According to PBEsol+D3(BJ), ZnGePAs (P3m1) has a density of states N(E) averaged over approximately EF ± 0.2 eV of 0.107 states/eV per atom. According to WC, Ru3Rh (P-6m2) has a density of states N(E) averaged over approximately EF ± 0.2 eV of 0.896 states/eV per atom and a Fermi velocity averaged over the Fermi surface of 5.203 10⁵ m/s. According to PBE, MoCoNiSi3 (R3m) (+1.6% biaxial strain in the (0001) plane) has a density of states N(E) averaged over approximately EF ± 0.2 eV of 0.751 states/eV per atom. At the LDA level, rock-salt niobium(III) nitride (remark: doubtful) shows a density of states N(E) averaged over approximately EF ± 0.2 eV of 0.426 states/eV per atom. At the r²SCAN level, ThPt2Si2 (I4/mmm) shows a density of states N(E) averaged over approximately EF ± 0.2 eV of 0.451 states/eV per atom. At the revTPSS level, GaAlO3 (Pm-3m) shows a density of states N(E) averaged over approximately EF ± 0.2 eV of 0.424 states/eV per atom. According to AM05, ordered RbBa1.5Sr1.5 (R3m) has a density of states N(E) averaged over approximately EF ± 0.2 eV of 1.130 states/eV per atom. At the optB88-vdW level, AuCuSn8 (C222) (+1% biaxial strain in the (001) plane) shows a density of states N(E) averaged over approximately EF ± 0.2 eV of 0.476 states/eV per atom, a strain-induced change in total energy of 1.549 meV per atom and a half-trace of the in-plane stress tensor (compression negative) of 0.881 GPa. At the r²SCAN+rVV10 level, Li4NbO4 (I4/m) (under 12 GPa) shows a density of states N(E) averaged over approximately EF ± 0.2 eV of 0.026 states/eV per atom. At the LDA (VWN) level, ordered Hf0.5Ti0.5MoC2 (C2/m) (under uniaxial strain of -3% in the [010] direction) shows a density of states N(E) averaged over approximately EF ± 0.2 eV of 0.277 states/eV per atom. According to MS2, YPtZn (I4mm) (shear strain of +2.25% between the [001] and [100] directions) has a density of states N(E) averaged over approximately EF ± 0.2 eV of 0.430 states/eV per atom and a Fermi velocity averaged over the Fermi surface of 5.261 10⁵ m/s. At the PBEsol level, Cu2ZnPbS4 (I-4) (remark: doubtful) shows a density of states N(E) averaged over approximately EF ± 0.2 eV of 0.249 states/eV per atom.